Calculated properties

1. 4-layer GaS with AbbA BccB CbbC AccA stacking, sites lettered from the bottom, anions in capitals: LDA (remark: not checked against measurements; the LDA lacks long-range dispersion) per-interface interlayer cohesive energy 8.46 meV/Å^2
2. Ir(acac)3* ⟶ Ir(CH3C(O)CC(CH3)O)(acac)2* + H* over Ir(111) at a precoverage of 3.7 CH3 nm⁻², 1.61 nm² cell, acac: acetylacetonate: optB88-vdW//rev-vdW-DF2 (remark: the same calculation in rev-vdW-DF2 missed its lab check on clean surfaces' barriers; any barrier to entering the layer is left out) transition-state energy relative to the gas-phase reactant -1.04 eV
3. phosphorus atom replacing oxygen in a free-standing BiOCl monolayer: r2SCAN+rVV10 (remark: such values missed their lab check) transition level ε(+1/−1) measured from the VBM 1.89 eV, transition level ε(+1/−1) measured down from the CBM 1.30 eV, vacuum-referenced (+1/-1) charge transition level -5.82 eV
4. the gas-phase protolysis Sn(CH3)F3 + HF → SnF4 + CH4: ωB97X-D3(BJ) Δ‡S at 298 K and 1 bar (singlet PES, referenced to separated reactants) -147.9 J/(mol K), vibrational zero-point component of Δ‡H on the singlet PES referenced to the separated reactants -2.1 kJ mol⁻¹
5. cubic aluminum arsenide (AlAs) [F-43m], aluminum recoil atom, bonded to 4 As, 144-atom cell at 0 K, kicked along [-1 1 0.2], 43° from pointing at a bonded neighbour, on a line that passes 0.6 Å from the Al atom 4.0 Å ahead, one trajectory after a recoil of 10.9 eV: r2SCAN molecular dynamics ΔE_pot at 407.23 fs (relative to the pristine crystal) 7.51 eV
6. non-crystalline SiO2 with Si-CH3 groups at 4.1 per nm², recoil ejection of Si(CH3) from the surface, kick along the outward normal to the group Si(CH3) as a whole, which has 3 Si-O bonds to the surface and whose Si lies 2.25 Å below the highest atom, 1.45 nm² cell at 0 K, one trajectory after a recoil of 30.63 eV, the departing fragment being the kicked atoms with any ligands that hung on them, less any that have broken away: r2SCAN molecular dynamics (remark: a learned potential made the glass) μ of the departing fragment within its integration spheres at 4.61 fs 0.00 μ_B, μ of the departing fragment within its integration spheres at 9.22 fs 0.00 μ_B, μ of the departing fragment within its integration spheres at 13.86 fs 0.00 μ_B, μ of the departing fragment within its integration spheres at 19.49 fs 0.26 μ_B, μ of the departing fragment within its integration spheres at 25.76 fs 0.39 μ_B, μ of the departing fragment within its integration spheres at 33.51 fs 0.44 μ_B
7. the gas-phase dissociative electron attachment e⁻ + SiCpF3 → SiCpF2⁻ + F: CCSD(T)//ωB97X-D3(BJ) (remark: not checked against measurements) thermochemical threshold Eth(0 K) 4.81 eV
8. Ga DB (As_2O back-bonded) near Al2O3/In0.5Ga0.5As(001) with cation termination, 0.5 Å into the In0.5Ga0.5As from interface 1, the upper cation-terminated (001) face of In0.5Ga0.5As against Al2O3, total charge 0, reaction: among the atoms of Ga• + HCl, a step that breaks As-In, In-O, O-Al and Cl-H and forms In-O, In-Cl, Ga-H and Al-O: r2SCAN (remark: one path at one site in one model; a more direct path may be much lower; an end point may not be fully relaxed; not checked against measurements) saddle-point energy relative to the neutral dangling bond and HCl at infinite separation 0.05 eV